## a-InGaZnO$_4$ obtained at a quenching rate of 270 K ps⁻¹, O atom (neighbours Ga at 1.82 Å (which has 4 O), Ga at 1.86 Å (4 O), Zn at 1.98 Å (5 O); 3.28 Å from the defect) at an O vacancy (charge 0; the missing O was bonded to 2 In and 2 Zn; nearest metals In at 1.4 Å, Zn at 2.0 Å, Zn at 2.0 Å, Zn at 3.3 Å and Ga at 3.3 Å)
r²SCAN with half a core hole results
remark: such values missed their lab check; a learned potential made the glass; the structure isn't a minimum in HSE06; includes a lasting rearrangement of the glass
O K-edge absorption onset shift relative to the same atom without the defect: 0.84 eV
centre-of-gravity shift of the O K-edge absorption spectrum with respect to the same atom in the defect-free cell: 0.32 eV